Simulation summary

GGA-PBE gives neutral interstitial H (H_i) in D022 VNi3 (36-atom cell, Ni-rich growth conditions) an energy of formation of 0.15 eV.

HSE06 hybrid DFT gives neutral interstitial Y (Y_i) in chernovite-(Y) (YAsO4) (36-site supercell) (remark: doubtful) a computed largest energy gap near the Fermi level of 1.095 eV.